Calculated properties

| Crystal | Functional | Remark | Step-edge exchange rate per path for adatom descent at 25 °C [s⁻¹] | Step-edge exchange rate per path for adatom descent at 100 °C [s⁻¹] | Step-edge exchange rate per path for adatom descent at 250 °C [s⁻¹] | Step-edge exchange rate per path for adatom descent at 400 °C [s⁻¹] |
|---|---|---|---|---|---|---|
| single Cu adatom at an A-type step on Cu(111) with W in every other edge site | transition-state theory on RPBE with PBEsol's prefactor | the same calculation in r2SCAN+rVV10 missed its lab check on barriers; the slab's magnetism may be an artefact; the added element's arrangement is assumed; the prefactor is assumed, and may be tenfold off | 7.2e+08 | 3.6e+09 | 2.2e+10 | 6.1e+10 |
| Rh/Rh(111), single adatom at a B-type step with alternating Rh and Mg edge atoms | transition-state theory on PBEsol | the same calculation in r2SCAN+rVV10 missed its lab check on barriers; the adatom is metastable, as it's lower once it enters or rearranges the surface; the added element's arrangement is assumed; the prefactor is assumed, and may be tenfold off | 360000 | 8.2e+06 | 2.9e+08 | 2.1e+09 |